DFT results

| Crystal | Case | Method | Remark | Result |
|---|---|---|---|---|
| conversion of surface-bound Al(CH3)2 and MoCl5 into surface-bound Al(CH3)2Cl and MoCl4 on Mo(321) | - | rev-vdW-DF2 | this method puts whole depositions too far uphill | ΔE_rxn (species adsorbed separately) -0.50 eV |
| beta-TiCu3 | r2SCAN structure, axes a < c < b | DFT (PBEsol) | - | ρ₀λ product along a (constant mean free path approximation) 15.1 ×10⁻¹⁶ Ω m²; ρ₀λ product along b (constant mean free path approximation) 7.43 ×10⁻¹⁶ Ω m²; ρ₀λ product along c (constant mean free path approximation) 16.9 ×10⁻¹⁶ Ω m²; ρ×λ figure of merit (constant mean free path, from the isotropic average of the conductivity tensor) 11.5 ×10⁻¹⁶ Ω m² |
| Cu-terminated θ-CuAl2(100) with a flat, clean surface | primitive surface cell | LAK + Boltzmann transport | the same calculation in r2SCAN missed its lab check on pure metals | diffuse scattering fraction 1 - p (0 for specular scattering) 0.432; excess resistivity × film thickness per surface, thick-film limit, mean over current directions 6.43 μΩ cm nm; (ρ_film − ρ0)·t/2 for a thick film with two identical surfaces, j ∥ [001] 5.70 μΩ cm nm; (ρ_film − ρ0)·t/2 for a thick film with two identical surfaces, j ∥ [010] 7.16 μΩ cm nm; surface diffuseness 1 − p of the unrelaxed structure (0 = fully specular) 0.367; fully diffuse value of one surface's contribution to (ρ − ρ0)d in a thick film 14.87 μΩ cm nm |
| the reaction Mo(NH2)Cl2* → Mo(NH2)Cl* + Cl* on Mo/N-terminated β-Mo2N(001) | - | rev-vdW-DF2 | this method puts whole depositions too far uphill; the program warned about an electronic state | ΔE_rxn (species adsorbed separately) -0.22 eV |
| HCOOH adsorbed on an amorphous Si2N2O surface terminated with 1.7 NH2, 3.4 OH and 3.4 NH groups per nm² | coverage 0.85 per nm², intact | rev-vdW-DF2//r2SCAN+rVV10 | not checked against measurements; one small patch, and a learned potential made the glass; the surface is metastable, as it has a lower form | adsorbate binding energy Eb (more negative = stronger binding) -0.90 eV |
| silyl-transfer reaction InCl3 + SiH2Cl2 → In(SiHCl2)Cl2 + HCl in the gas phase | - | ωB97M-V//ωB97X-D3(BJ) | not checked against measurements | ΔrH(298 K) 68.6 kJ mol⁻¹; ΔG_rxn (100 °C, 1 bar) 70.2 kJ mol⁻¹; ΔG_rxn (200 °C, 1 bar) 71.4 kJ mol⁻¹; ΔG_rxn (300 °C, 1 bar) 72.5 kJ mol⁻¹; ΔG_rxn (400 °C, 1 bar) 73.7 kJ mol⁻¹ |
| polar orthorhombic (Pca21) ZrO2 with Y on 6.25% of the cation sites and compensating vacancies on 1.56% of the O sites | (111) film at -1% biaxial strain, one quasi-random Zr30Y2O63 cell, uniform polarization reversal with oxygen crossing the cation planes, through Pbcm | HSE06 on r2SCAN+rVV10 geometries | not checked against measurements | ferroelectric switching barrier 159.2 meV per formula unit |
| gas-phase reaction PH2(NCO) → PH + HNCO | - | r2SCAN-D4//PBE0-D3(BJ) | not checked against measurements | ΔH_rxn at 298 K 200.5 kJ mol⁻¹ |
| CF2 on the Si(100)-(2×1):Cl surface, one Cl on every dimer atom | coverage 0.85 per nm², reacted: its C on 2 Si, inserted into a surface bond, and in the surface 1 Si-Si bond opened | RPBE-D3//r2SCAN+rVV10 | not checked against measurements; other products may be lower | energy of reactive adsorption from the gas phase, negative for exothermic adsorption -1.61 eV |
| cleavage of the Nb–O bond by HF in water for the NbO(OH)2-ONbO(OH)2 cluster model of Nb2O5 | 3 further explicit waters, etchant at 1 mol/L, an alternative to the lowest path found, a path on which the metal first binds the new group | ωB97M-V/SMD//B3LYP-D4 | this method missed its lab check; rough, as a constrained structure stands in for a saddle; the metal has fewer neighbors than in many solids, so may react far more easily than its film; the metal may hold too few waters; ωB97M-V's barriers on metals are below measured ones; forms with a further bridge, which can be much lower, were left out | Gibbs energy of activation at 25 °C taken as the largest increase from the reactants or any preceding minimum 80.8 kJ mol⁻¹ |
| freestanding (101)-oriented rutile GeO2 (P42/mnm) film 6 cation layers thick | bare | r2SCAN+rVV10 | not checked against measurements | mean cation–anion bond length in cation layer 1 (numbered from the surface, average of the two faces) 1.808 Å; mean cation–anion bond length in cation layer 2 (numbered from the surface, average of the two faces) 1.884 Å; mean cation–anion bond length in cation layer 3 (numbered from the surface, average of the two faces) 1.889 Å |
| amorphous HfO2 with 6.7 OH groups/nm² | surface O atom (bonded to 3 Hf; 3.9 Å below the adsorbate-free surface's top heavy atom) beside reacted Si(nPr)Cl3 (split into C3H7Cl2Si (on O) and Cl (on Hf)), coverage 0.84 per nm² | r2SCAN+rVV10 | one small patch, and a learned potential made the glass; other products may be lower | O-Hf bond length (min) 2.00 Å; maximum bond distance r_max(O–Hf) 2.15 Å |